DFT results

orthorhombic BaAg2Ga6 (Immm) by r2SCAN => interband imaginary permittivity ε″ at 3 eV 17, interband imaginary permittivity ε″ at 5 eV 4.3